Crystal  Symmetry  Case  Functional  Remark  Result
CoFe  Pm-3m  in tension along [111], other stresses relaxed  GGA-PBEsol  this method missed its lab check; in PBEsol an instability sets in before the peak  ideal tensile strength (first peak of the true stress) 30.7 GPa; ratio of the ideal strength to the Young's modulus 0.086
Σ3 symmetric tilt grain boundary in fcc Ir with boundary plane (112) and tilt axis [1-10]  -  0 K tensile test along the GB normal without lateral cell relaxation, 450 eV cutoff, 32-site bicrystal with a minimum width of 2.7 Å and a boundary every 13 Å  GGA-PBEsol  not checked against measurements; usually a few % past an instability  ideal tensile strength (the highest normal stress) 39.2 GPa
perfect crystal of fluorite NiSi2  -  tensile strain along the normal of (111), 0 K, laterally clamped with no shear, minimum cell that admits no slip  RPBE  not checked against measurements  ideal tensile strength (the highest normal stress) 24.4 GPa
S1 Zn1  F-43m  under uniaxial tension along [111], all other stress components relaxed  HSE06 on r²SCAN geometries  the same calculation in r2SCAN missed its lab check  ideal tensile strength (estimated at r2SCAN's peak strain) 12.0 GPa
Σ3 (22-1)/(001)[1-10] asymmetric tilt grain boundary in fcc Cu  -  0 K tensile test along the GB normal without lateral cell relaxation, 450 eV cutoff, 42-site bicrystal with a minimum width of 2.5 Å and a boundary every 13 Å  GGA-PBEsol  not checked against measurements; usually a few % past an instability  ideal tensile strength (the highest normal stress) 22.7 GPa
BP  F-43m  in tension along [100], other stresses relaxed  RPBE  the same calculation in r2SCAN missed its lab check; in r2SCAN an instability sets in before the peak  ideal tensile strength (first peak of the true stress) 65.4 GPa
perfect crystal of hcp Ru  -  tensile strain along the normal of (10-11), 0 K, laterally clamped with no shear, minimum cell that admits no slip  RPBE  not checked against measurements  ideal tensile strength (the highest normal stress) 41.6 GPa